Simulation summary

## strontium scandate (Cmcm, #63), lead dopant on a scandium site, substitution level 1/12
MS-PBEl results
remark: doubtful: it includes the strain energy of another functional's geometry
energy of substitution: 7.6 eV

## A15 V3Sn (Pm-3n), Mo substituting for V, 1 in 24
HSE06 results
energy of substitution: 0.0 eV